Computed values

HNMe2 adsorbed on bare TiC(100), coverage 0.82 per nm², intact / rev-vdW-DF2 / shortest bond from adsorbate N to surface Ti: 2.36 Å